First-principles data

At the HSE level, substitutional Co on the Ga site in cubic GaAs (charge -1, spin 3/2, about Td symmetry, nucleus: Co with 4 As at 2.42 Å, part of the defect and with the most spin) (remark: transition-metal guests' couplings missed their lab check; the orbital term is left out, and may be large) shows a smallest-magnitude principal value of the ⁵⁹Co hyperfine tensor of -79.1 MHz, a ⁵⁹Co principal A value (middle by magnitude) of -79.1 MHz, a cobalt-59 hyperfine interaction tensor eigenvalue of greatest magnitude of -79.1 MHz and a cobalt-59 Fermi contact coupling due to core polarisation of -207 MHz.